crystal  space group  system  functional  remark  result
CrTc2O2F7  C2/c  -  r²SCAN+U  -  computed smallest valence-to-conduction band separation at the same k-point 1.21 eV
LaTaTcO6  P1  -  DFT-HSE06  -  computed smallest valence-to-conduction band separation at the same k-point 2.21 eV
CaSm2O4  Pbam  -  r²SCANh  4f levels left out  computed smallest valence-to-conduction band separation at the same k-point 3.88 eV
La2CuSiN4  P-1  -  DFT-r2SCAN  -  computed smallest valence-to-conduction band separation at the same k-point 0.83 eV
PdAs2S4  P21/c  -  r²SCAN+rVV10  -  computed smallest valence-to-conduction band separation at the same k-point 1.16 eV
Cu5O4F  P1  -  DFT-HSE06  -  computed smallest valence-to-conduction band separation at the same k-point 1.82 eV; density 5.96 g/cm³
double perovskite La2MgSnO6  -  -  DFT-HSE06  -  computed smallest valence-to-conduction band separation at the same k-point 6.07 eV; computed fundamental gap including spin–orbit effects 5.81 eV; density 6.63 g/cm³; E_hull (compound itself excluded from the hull) 1 meV per atom
LaSc3O6  Pbcm  no spin  r²SCAN+rVV10  -  computed smallest valence-to-conduction band separation at the same k-point 4.71 eV
MgSi3  P-3  -  DFT-r2SCAN  -  computed smallest valence-to-conduction band separation at the same k-point 0.36 eV
Li4IrO4  C2/m  -  DFT-HSE06  -  computed smallest valence-to-conduction band separation at the same k-point 2.28 eV
BiZn2Mn2GaTe4  Pmn21  -  DFT-HSE06  -  computed smallest valence-to-conduction band separation at the same k-point 1.44 eV
SrCaTiGeO6  Pc  -  DFT-HSE06  -  computed smallest valence-to-conduction band separation at the same k-point 4.64 eV; computed fundamental gap including spin–orbit effects 4.63 eV